* RbTlGeO2S [P-1]: r2SCAN meta-GGA effective mass of electrons 2.00 mₑ
* CdPH [Ama2, #40]: r2SCAN meta-GGA effective mass of electrons 0.20 mₑ